Calculated properties

orthorhombic Cs3Na2SnP3 (Cmce)
functional: r²SCAN and r²SCAN+rVV10
static dielectric constant: 10.7

MgPtAu2O4 (P2/m)
functional: r²SCAN
static dielectric constant: 13.0